Calculated properties

Mg₅AlZn₂ in Amm2 by DFT-PBE (remark: doubtful: the cell and its end members may not have kept one structure) => energy of mixing from Mg5Al3 and Mg5Zn3 in the Amm2 structure 6.839 meV/atom